{"formula": "ZrTa3Si3GeTe4", "sg": "Cm", "xc": "HSE06+D3(BJ)", "theoretical VBM–CBM gap [eV]": 0.00}